Formula & Space group & Case & Functional & Remark & Result \\
\hline
the reaction cyclo[CH(CH2CH3)CH2CH2CH2CH2]* → cyclo[C(CH2CH3)CH2CH2CH2CH2]* + H* on Al-terminated RuAl(100) & - & - & optB88-vdW//rev-vdW-DF2 & not checked against measurements & reaction energy with each species adsorbed separately 0.18 eV \\
vacant O site near the boundary between non-crystalline SiO2 and non-crystalline InGaZnO4 (model 2) & - & 5.4 Å into the amorphous SiO2 from interface 1, total charge 0, reaction: Si-Si + HF → Si-F + H-Si & r2SCAN + harmonic transition-state theory & one path at one site in one model; only H's modes are counted; no tunnelling; not checked against measurements & hydrogen-to-deuterium isotope effect on the forward reaction rate at 125 °C 3.6; hydrogen-to-deuterium isotope effect on the forward reaction rate at 400 °C 2.3; KIE (kH/kD) of the reverse reaction at 125 °C 2.7; KIE (kH/kD) of the reverse reaction at 400 °C 1.9 \\
otherwise H-covered Si(001)-2×1 & - & band of the twist of SiH2 bonded to C and Cl (one mode per cell) at the reacting site after the step SiH2Cl2(g) → SiH2Cl* + Cl* (at the two atoms of one dimer (bare Si and bare C)), 2.4 nm² cell & r2SCAN+rVV10 & not checked against measurements; this method's intensities are noisy on Si and Ge, and weak ones by twofold or more; the product may have lower forms & infrared band strength per cell for out-of-plane polarisation 0.4 km/mol \\
MeSH adsorbed on amorphous SiO2 with 4.1 OH per nm² & - & coverage 0.69 per nm², intact & r2SCAN+rVV10 & this method missed its lab check; one small patch, and a learned potential made the glass; the surface is metastable, as it has a lower form & energy of adsorption, negative when adsorption is favorable -0.65 eV \\
4H-SiC(0001), with one OH on each top Si atom & - & band of the rock of CH3 bonded to Si (mixed with the antisymmetric Si-C stretch of CH3 bonded to Si; the 3rd highest in wavenumber of 3 such; 2 modes per cell) at the reacting site after the step O-H* + SiMe3(NMe2) → O-SiMe3* + HNMe2, 1.0 nm² cell & PBEsol & an idealized termination; the product may have lower forms & intensity-weighted average harmonic wavenumber 646 1/cm \\
am-Ga2O3 & - & Ga atom (bonded to 5 O; 2.46 Å from the defect) at interstitial H (charge -1; as a hydroxyl; nearest metals Ga at 2.4 Å, Ga at 2.5 Å, Ga at 2.5 Å, Ga at 2.6 Å and Ga at 2.7 Å) & LAK on r2SCAN geometries & such values missed their lab check; a learned potential made the glass; metals trap two of the electrons, and in HSE06 such forms are almost never as stable as charge +1; includes a lasting rearrangement of the glass & ⁷¹Ga C_Q -12.8 MHz \\
free-standing (100) film of 6 cation layers cut from body-centred tetragonal (P42/mnm) AlN & - & bare slab, Miller indices for a 5.3 × 5.3 × 3.1 Å cell & r2SCAN+rVV10 & not checked against measurements & surface stress σs parallel to the 3.10 Å side of the cell (+ tensile, − compressive) -2.52 N/m; surface stress σs perpendicular to the 3.10 Å cell vector (negative if compressive) -2.88 N/m; surface shear stress magnitude along the 3.10 Å cell vector 0.00 N/m \\
beta-silicon nitride & - & hafnium dopant on a silicon site & HSE06 & - & nearest-neighbour Hf–N distance, charge state -4 1.92 angstrom; off-centre displacement of the Hf atom at charge -4 0.60 angstrom \\
single hafnium atom adsorbed on a suspended InSe monolayer & - & - & HSE06 & the same atoms are lower as another defect; such sites, shapes and spins missed their lab check & total spin moment, charge state +2 0.0 μB; nearest-neighbour Hf–Se distance in charge state +2 2.52 angstrom; out-of-plane height of Hf above the monolayer's outer atomic plane in the +2 charge state 0.76 angstrom; net Bader charge of Hf in the +2 charge state 1.74 e; total spin moment, charge state +1 1 μB; nearest-neighbour Hf–Se distance in charge state +1 2.56 angstrom \\
bare Ru(0001) & - & ordered monolayer of the phosphonic acid C4H11O3P (R-PO(OH)2 → RPO3* + H2, R = butyl), 3.97 molecules per nm², 1 per cell & rev-vdW-DF2 & this kind of calculation missed its lab check; such changes were mostly too negative & coating-induced work function change -1.21 eV \\
bare molybdenum(110) & - & reaction Mo(CO)6 → Mo(CO)5* + CO* at a full inhibitor layer of 1-octanethiol (bound by OctSH → C8H17S* + ½ H2; 5.9 per nm²), less one molecule per cell,, surface cell area 1.54 nm², p = 10 Pa & transition-state theory on optB88-vdW//r2SCAN+rVV10 & not checked against measurements; from a constrained structure, not a true saddle; the reference layer relaxed to a lower form; the top may be a constrained point on the way into the layer; with estimated vibrations & decadic logarithm of the rate coefficient in s⁻¹ for reaction out of the adsorbed state at 250 °C -27.6 \\
monoclinic ZrO2, space group P21/c, with Al on 12.5% and Ta on 12.5% of cation sites & - & σ = 0, single SQS configuration, Zr24Al4Ta4O64 & r2SCAN+rVV10 & - & monoclinic β angle 98.3 °; volume per cation site 33.90 Å3 \\
In + W system (two neutral atoms in free space) & - & classical trajectories on the repulsive branch of the lowest potential curve found, In impinging on stationary W, laboratory impact energy & scalar-relativistic r2SCAN & not checked against measurements & −(1/N)(dE/dx)_n at E = 162 eV 423 eV Å²; −(1/N)(dE/dx)_n at E = 487 eV 816 eV Å²; −(1/N)(dE/dx)_n at E = 1625 eV 1570 eV Å²; −(1/N)(dE/dx)_n at E = 4874 eV 2660 eV Å² \\
a-InGaZnO4 at a low density of 5.24 g/cm³ & - & H atom (neighbours Zn at 1.62 Å (which has 3 O), Ga at 1.67 Å (3 O); nearest O at 2.49 and 2.74 Å) at an O vacancy holding one H (charge +1; as H on metal; the missing O was bonded to 1 Ga and 2 Zn; nearest metals Ga at 1.6 Å, Zn at 2.0 Å, Zn at 2.1 Å, Zn at 3.4 Å and Ga at 3.6 Å) & HSE06 on r2SCAN geometries & such values missed their lab check, which had only other elements; a learned potential made the glass & ²H C_Q 0.094 MHz; asymmetry ηQ of the quadrupole coupling tensor 0.26 \\
Sc-doped wurtzite AlN (33.3% of cations replaced), dopants in full columns along [0001] & - & zero stress, Al32Sc16N48 supercell, lowest-energy unconstrained polarization switching path found for 48 formula units & HSE06 on r2SCAN+rVV10 geometries & not checked against measurements & ΔEsw (switching barrier) 72.8 meV per formula unit \\
electron-impact cracking of CoCl2(NH3) gas to CoCl2⁺ + NH3 + 2e⁻ & - & - & r2SCAN-D4//ωB97X-D3(BJ) & not checked against measurements & thermochemical reaction threshold ΔE(0 K) 11.06 eV \\
gaseous C2H5Cl & - & name: chloroethane & B2GP-PLYP-D3(BJ)//ωB97X-D3(BJ) & - & IE_v 11.02 eV; IE_ad 10.81 eV \\
reaction C6H6* → cyclo[CCHCHCHCHCH]* + H* on Al-terminated Al3Ti(110) & - & - & harmonic transition-state theory on RPBE//rev-vdW-DF2 & - & log10 of the reverse rate coefficient in s⁻¹ per surface site at 300 °C, for unit coverages of the reacting species 3.1; log10 of the reactive sticking coefficient at 300 °C -18.8 \\
H2S adsorbed on Co(0001) precovered with 1 ML H in fcc hollows & - & associative (non-dissociative) adsorption at 1.19 nm⁻² & r2SCAN+rVV10 & - & surface deformation energy 0.00 eV; deformation energy of the adsorbate 0.00 eV; adsorbate-surface interaction energy relative to the deformed fragments -0.19 eV; nonlocal dispersion component of E_ads -0.13 eV; ΔE_ZPE on adsorption 0.02 eV; highest harmonic wavenumber of the adsorbate 2701 1/cm \\
an extra Li atom in silicon-rich hydrogenated amorphous silicon nitride (SiN:H) with 13% H & - & charge +1, mean over cells & PBEsol on r2SCAN geometries & not checked against measurements; the glass is a bond-switching model & effective migration barrier over 10 Å, measured from the lowest site 1.44 eV \\
LaAuGe & P63mc & r2SCAN structure & LAK & - & areal ballistic conductance for transport normal to the (0001) plane 0.0456 ×10¹⁵ S/m²; areal ballistic conductance for transport normal to the (10-10) plane 0.0921 ×10¹⁵ S/m²; areal ballistic conductance for transport normal to the (11-20) plane 0.0919 ×10¹⁵ S/m²; areal ballistic conductance for transport normal to the (10-11) plane 0.0872 ×10¹⁵ S/m² \\
gas-phase reaction B(nBu)Cl2 → BCl2 + nBu & - & - & a collision-limit estimate on ωB97M-V//PBE0-D3(BJ) & not checked against measurements & upper bound on log10(k∞/s⁻¹) at 200 °C -28.6; upper bound on log10(k∞/s⁻¹) at 300 °C -20.1; upper bound on log10(k∞/s⁻¹) at 400 °C -14.1 \\
zinc-blende gallium arsenide & - & vacancy-hydrogen pair (V_As–H_i), +1 charge state, S = 1/2, symmetry close to Cs & PBEsol on HSE06 geometries & this charge is never the stable one & net spin magnetization summed over all As sites 0.31 electrons; net spin magnetization summed over all Ga sites 0.60 electrons; net spin magnetization summed over all H sites 0.09 electrons \\
wz-AlN:Ga,La with 16.7% Ga and 16.7% La as percentages of all cation sites & - & zero stress, one Al32Ga8La8N48 special quasirandom structure (SQS), single-domain & LDA & not checked against measurements & stiffness coefficient C11 273 GPa; stiffness coefficient C12 128 GPa; stiffness coefficient C13 105 GPa; stiffness coefficient C33 302 GPa; stiffness coefficient C44 73 GPa \\